Calculated properties

r2SCAN+rVV10 predicts that atomic I adsorbed on hydroxylated α-Al2O3(0001), with 15.3 bridging OH per nm² (coverage 0.73 per nm²) has a shortest bond from adsorbate I to surface O of 2.63 Å and a shortest H-bond distance r(H···I), surface O-H donor of 2.83 Å.